First-principles data

Q: What does r²SCAN+rVV10//rev-vdW-DF2 give for the reaction cyclo[CCH(O)CH2CH2CHCHCH2CH2]* + O* → cyclo[CCH(O)CH2CH2CCHCH2CH2]* + OH* on Ir(100) (remark: not checked against measurements)?
A: The reaction energy (each species adsorbed separately) is -0.65 eV.

Q: What does rev-vdW-DF2//r²SCAN+rVV10 give for the reaction O-H* + TaCl5 → O-TaCl4* + HCl (first ligand exchange) on amorphous HfO2 with 6.7 OH per nm² (1.19 nm² cell) (remark: not checked against measurements; one patch of a glass that a learned potential made)?
A: The reaction energy (from the separated reactants to the separated products) is -1.75 eV, the reaction energy (from the separated reactants to the separated products, at the best site found) is -1.85 eV, the reaction energy (from the separated reactants to the adsorbed products, before desorption) is -2.25 eV and the desorption energy of the gaseous product is 0.50 eV.

Q: What does optB88-vdW//rev-vdW-DF2 give for the SiH2Cl–Cl bond-breaking step SiH2Cl2* → SiH2Cl* + Cl* on Si-terminated t-WSi2(112) with 4.8 CH3 nm⁻² preadsorbed (simulation cell of 1.24 nm² in the surface plane) (remark: not checked against measurements; the surface itself rearranges; the layer rearranges into a higher form than its reference, and a lower one may exist)?
A: The reaction energy (each species adsorbed separately) is 0.36 eV.

Q: What does r²SCAN+rVV10//rev-vdW-DF2 give for the elementary step SiBrCl3* → SiBrCl2* + Cl* on the Si-terminated ZrSi2(021) surface, axes c < a < b (remark: not checked against measurements)?
A: The reaction energy (each species adsorbed separately) is -1.80 eV.

Q: What does rev-vdW-DF2 give for the reaction CH2OH* → CH2* + OH* on Al-terminated D023-ZrAl3(110) (remark: not checked against measurements)?
A: The reaction energy (each species adsorbed separately) is -1.88 eV.

Q: What does rev-vdW-DF2 give for the reaction HCOOH* → HCOO* + H* on Mo(110) precovered with 5.3 I per nm² (1.12 nm² cell) (remark: not checked against measurements)?
A: The reaction energy (each species adsorbed separately) is -1.13 eV.

Q: What does rev-vdW-DF2 give for the dissociation of adsorbed N2O into adsorbed N2 and O on CO-precovered Rh(111) (9.9 CO per nm²) (simulation cell of 1.01 nm² in the surface plane) (remark: not checked against measurements)?
A: The reaction energy (each species adsorbed separately) is -1.74 eV.

Task: estimate the r²SCAN+rVV10//rev-vdW-DF2 result for the reaction AlH2(acac)* → AlH2* + acac* on Al/Cu-terminated η2-CuAl(001) (axes b < c < a) (acac: acetylacetonate) (remark: this method puts whole depositions too far uphill).
Answer: reaction energy (each species adsorbed separately) 0.91 eV

Q: What does RPBE//rev-vdW-DF2 give for Hf(NH3)F3* dissociation to Hf(NH2)F3* + H* on the HfN(100) surface exposing both Hf and N (remark: this method puts whole depositions too far uphill)?
A: The reaction energy (each species adsorbed separately) is -1.34 eV.

Q: What does rev-vdW-DF2 give for the reaction SiH2Cl2* → SiH2Cl* + Cl* on Ru/Si-terminated CsCl-type RuSi(110) with 2.1 trimethylenemethane (tmm) per nm² preadsorbed (0.97 nm² cell, tmm: trimethylenemethane) (remark: not checked against measurements; the surface itself rearranges; the layer rearranges into a higher form than its reference, and a lower one may exist; an adsorbed state may be short-lived; it may split as it lands)?
A: The reaction energy (each species adsorbed separately) is -0.49 eV.

Task: estimate the rev-vdW-DF2 result for the reaction [CH3][N]1[SiH]2[N]([CH3])[C]12[CH3]* → cyclo[C(CH3)N(CH3)SiHN(CH3)]* on Ni(111) (remark: not checked against measurements).
Answer: reaction energy (each species adsorbed separately) 0.62 eV

Task: estimate the rev-vdW-DF2 result for Co(tmeda)Cl2* + Si* → Co(tmeda)Cl* + SiCl* on the Co(0001) surface (tmeda: tetramethylethylenediamine) (remark: this method puts whole depositions too far uphill; a bond is so stretched that an adsorbate may be little more than its pieces; a pose with a barely broken bond is lower).
Answer: reaction energy (each species adsorbed separately) 0.04 eV

Q: What does RPBE//r²SCAN+rVV10 give for the etch step (*Si)CH3 → *SiH + CH2(g) (CH2 leaving; once the site has reacted with 2 H2) on H/4H-SiC(000-1) at a coverage of one H on every surface C site (periodic slab with a lateral area of 0.98 nm²) (remark: r2SCAN+rVV10 missed its lab check on desorption; may include the relief of strain in an etched pit; on the hexagonally stacked one of this polytype's two terraces)?
A: The reaction energy (to the separated products) is 4.10 eV.

Task: estimate the HSE06-D3(BJ)//r²SCAN+rVV10 result for the etch step F2(g) → F (on a further Si) + F (on the site's neighbour Si), with the surface's P-Si and Si-Si parted (the first reaction of F2 near the Si-Si back bond of (*Si)2(*SiF)SiF; doped with P; P in place of a subsurface Si, two bonds from the site) on Si(100)-(2×1), with one F on each dimer atom (1.18 nm² cell) (remark: not checked against measurements; a state is metallic, and so sensitive to the k-mesh; for very heavy doping, and the dopant's effect is uncertain by about 0.1 eV; its electronic state is in doubt).
Answer: reaction energy (from the separated reactants to the product) -7.03 eV

Q: What does r²SCAN+rVV10//rev-vdW-DF2 give for surface decomposition of CH3* to CH2* + H* on the Si termination of Mo5Si3(110) (remark: not checked against measurements)?
A: The reaction energy (each species adsorbed separately) is -0.08 eV.

Q: What does r²SCAN+rVV10//rev-vdW-DF2 give for the reaction PH3* → PH2* + H* on Al/Ru-terminated RuAl(110) (remark: not checked against measurements; the slab's lower magnetic state isn't used)?
A: The reaction energy (each species adsorbed separately) is -1.22 eV.

Task: estimate the r²SCAN on r²SCAN+rVV10 geometries result for the reaction P-O + HBr → P-Br + H-O of one molecule with one P-O bond in BPSG oxide with atomic ratios B/Si = 3/14 and P/Si = 2/14 (simulation cell Si28B6P4O75) (one typical site, d(P–O) = 1.56 Å, ∠P–O–Si = 138°, attacked P coordination 4 O, leaving O coordination 1 P + 1 Si) (remark: the same calculation in r2SCAN+rVV10 missed its lab check on reaction energies; the glass is a bond-switching model).
Answer: reaction energy (from the free gas and the empty glass, negative if favourable) 1.04 eV

Task: estimate the RPBE//rev-vdW-DF2 result for the dissociation of adsorbed HCOOH into CHOH* and O* on Ru(10-15) bearing 1.2 2,3-dimethyl-1,3-butadiene per nm² (1.69 nm² cell, dmbd: 2,3-dimethylbutadiene) (remark: not checked against measurements; an adsorbed state may be short-lived).
Answer: reaction energy (each species adsorbed separately) -0.76 eV

Task: estimate the r²SCAN+rVV10 result for the etch step *PH2 + *PH → *P + PH3(g) (PH3 forming from PH2 and a neighbouring PH; once the site has reacted with 3 HF) on InP(110) at zero adsorbate coverage (lateral cell area of 1.47 nm²) (remark: not checked against measurements; the initial surface may have a lower form; the reference surface relaxed to a lower form).
Answer: reaction energy (to the separated products) 2.02 eV and reaction energy (to the adsorbed products, before desorption) 0.93 eV

Q: What does optB88-vdW//rev-vdW-DF2 give for H transfer from Pt(acac)2* to the Pt(111) surface to give Pt(CH3C(O)CHC(CH2)O)(acac)* + H* (acac: acetylacetonate) (remark: this method puts whole depositions too far uphill)?
A: The reaction energy (each species adsorbed separately) is -0.18 eV.

Q: What does r²SCAN on r²SCAN+rVV10 geometries give for the reaction Sn-O + HCl → Sn-Cl + H-O of one molecule with one Sn-O bond in amorphous SnO2 (at one 2.07 Å bond picked as typical, with the attacked Sn bonded to 5 O, and the leaving O to 3 Sn at angles of 113° and 128° to the bond) (remark: the same calculation in r2SCAN+rVV10 missed its lab check on reaction energies; a learned potential made the glass; other bonds change too; the search is unsure in glasses with a metal; the molecule falls apart with no barrier; the attacked bond doesn't fully break; includes a lasting rearrangement of the glass)?
A: The reaction energy (from the free gas and the empty glass, negative if favourable) is 2.83 eV.

Q: What does optB88-vdW//rev-vdW-DF2 give for the reaction SiH4* → SiH3* + H* on Si-terminated tetragonal MoSi2(112) precovered with 16.9 F per nm² (1.24 nm² cell) (remark: not checked against measurements; the surface itself rearranges; the layer rearranges into a higher form than its reference, and a lower one may exist; the layer has a lower arrangement that the search missed; may include a further rebuilding of the surface)?
A: The reaction energy (each species adsorbed separately) is 0.61 eV.

Q: What does r²SCAN+rVV10 give for the reaction WF6 → WF5* + F* (dissociative adsorption) on bare Nb(110) (1.23 nm² cell) (remark: not checked against measurements; other bonds change too)?
A: The reaction energy (from the separated reactants to the product) is -5.48 eV.

Q: What does r²SCAN+rVV10 give for the reaction SiH2Cl2 → SiH2Cl* + Cl* (dissociative adsorption) on bare Ti(0001) (1.19 nm² cell) (remark: not checked against measurements; other bonds change too; r2SCAN+rVV10's magnetism here may be an artefact)?
A: The reaction energy (from the separated reactants to the product) is -5.41 eV.